Computed values

r2SCAN meta-GGA predicts that intermetallic V2Ni9Zn in P4/mmm has a magnetization M of 0.00 μB/atom.
r²SCAN+U predicts that trilithium hexafluorovanadate (Li3VF6) in Pna2_1 has a magnetization M of 0.20 μB/atom.
r2SCAN meta-GGA predicts that intermetallic ScRuAl in Imma has a magnetization M of 0.00 μB/atom.
r2SCAN meta-GGA predicts that La2NpHfN4 in P2/m has a magnetization M of 0.00 μB/atom.